Experiment gives ZnIn2Se4 (defect chalcopyrite, I-4) a density of 5.44 g/cm³. r2SCAN gives defect stannite ZnIn$_2$Se$_4$ [I$\bar{4}$2m, No. 121] a crystallographic density D$_x$ of 5.26 g/cm³, a ΔE vs. competing phases of -20 meV atom⁻¹ and a cohesive energy of the solid of 3.10 eV atom⁻¹.

r2SCAN+rVV10 predicts that monoclinic InTeF$_7$ [P2$_1$, No. 4] has a crystallographic density D$_x$ of 4.56 g/cm³, a ΔE vs. competing phases of 27 meV atom⁻¹ and a cohesive energy of the solid of 3.76 eV atom⁻¹.

r2SCAN+rVV10 gives rhombohedral TlHg$_2$SbTe$_4$ [R$\bar{3}$m, No. 166] a crystallographic density D$_x$ of 7.47 g/cm³, a ΔE vs. competing phases of 48 meV atom⁻¹ and a cohesive energy of the solid of 2.24 eV atom⁻¹.

As measured, FeO (Fm-3m) has a cohesive energy of 933 kJ/mol, or 4.83 eV per atom (internal energy at 298 K, from thermochemical data). As measured, FeO (cubic, Fm-3m) has a density of 5700 kg/m³ (298 K). r2SCAN+rVV10 gives tetragonal FeO [I$\bar{4}$m2, No. 119] a crystallographic density D$_x$ of 5.18 g/cm³, a ΔE vs. competing phases of 249 meV atom⁻¹ and a cohesive energy of the solid of 5.10 eV atom⁻¹.

PBE gives Cs4SrV2O8 [C2] a crystallographic density D$_x$ of 4.26 g/cm³, a ΔE vs. competing phases of 2 meV atom⁻¹ and a cohesive energy of the solid of 5.03 eV atom⁻¹.

In experiments on SrMnF6 (R-3m), the density is 4.43 g/cm³ (BaGeF6 type, powder, X-ray density). r2SCAN+U gives rhombohedral SrMnF$_6$ [R$\bar{3}$m, No. 166] a crystallographic density D$_x$ of 4.30 g/cm³.

r2SCAN gives tetragonal CsRbTe$_2$ [P4/mmm, No. 123] a crystallographic density D$_x$ of 4.50 g/cm³, a ΔE vs. competing phases of 35 meV atom⁻¹ and a cohesive energy of the solid of 2.51 eV atom⁻¹.

r2SCAN predicts that cubic MnGa$_4$ [Im$\bar{3}$m, No. 229] has a crystallographic density D$_x$ of 6.42 g/cm³, a ΔE vs. competing phases of -36 meV atom⁻¹, a cohesive energy of the solid of 3.06 eV atom⁻¹ and a DOS at the Fermi level of 0.22 per eV per atom.

As measured, CoF3 (phase not stated) has a density of 3.88 g/cm³ (hexagonal crystals). r2SCAN+U gives CoF3 [P-1] a crystallographic density D$_x$ of 3.20 g/cm³ and a ΔE vs. competing phases of 27 meV atom⁻¹.

r2SCAN+rVV10 predicts that BaTh2TeSe4 [Pmc21] has a crystallographic density D$_x$ of 7.15 g/cm³, a ΔE vs. competing phases of 71 meV atom⁻¹ and a cohesive energy of the solid of 5.55 eV atom⁻¹.

r2SCAN gives orthorhombic CsFeOSe [Ima2, No. 46] a crystallographic density D$_x$ of 4.76 g/cm³, a ΔE vs. competing phases of -1 meV atom⁻¹ and a cohesive energy of the solid of 4.07 eV atom⁻¹.

r2SCAN gives TaIrSi [Pnma] a crystallographic density D$_x$ of 15.14 g/cm³, a ΔE vs. competing phases of -172 meV atom⁻¹, a cohesive energy of the solid of 7.46 eV atom⁻¹ and a DOS at the Fermi level of 0.17 per eV per atom.

PBE predicts that tetragonal CeIr$_2$Si [I4$_1$/amd, No. 141] has a crystallographic density D$_x$ of 12.41 g/cm³, a ΔE vs. competing phases of -45 meV atom⁻¹, a cohesive energy of the solid of 6.88 eV atom⁻¹ and a DOS at the Fermi level of 1.01 per eV per atom.

r2SCAN gives monoclinic Cs$_2$NaHoS$_3$ [C2/m, No. 12] a crystallographic density D$_x$ of 3.70 g/cm³ and a ΔE vs. competing phases of 111 meV atom⁻¹.

r2SCAN+rVV10 predicts that rhombohedral GdInSe$_2$ [R$\bar{3}$m, No. 166] has a crystallographic density D$_x$ of 6.25 g/cm³, a ΔE vs. competing phases of 53 meV atom⁻¹ and a cohesive energy of the solid of 4.55 eV atom⁻¹.

PBE predicts that cubic Sc$_3$Al [Pm$\bar{3}$m, No. 221] has a crystallographic density D$_x$ of 3.10 g/cm³, a ΔE vs. competing phases of 20 meV atom⁻¹, a cohesive energy of the solid of 4.20 eV atom⁻¹ and a DOS at the Fermi level of 1.41 per eV per atom.